Ir₂NpSi₂ [P4/nmm, no. 129], +2.25% uniaxial deformation along [001]
functional: MS-PBEl
remark: not the ground state
total magnetic moment per atom: 0.72 Bohr magnetons per atom

CrFe4Rh [F-43m]
functional: r²SCAN
total magnetic moment per atom: 2.54 Bohr magnetons per atom

CoRu2Sb [Fm-3m], +3% biaxial strain in the (111) plane
functional: WC
total magnetic moment per atom: 0.68 Bohr magnetons per atom

Pu4As3P [Pm-3m]
functional: r2SCAN+SOC
total magnetic moment per atom: 2.40 Bohr magnetons per atom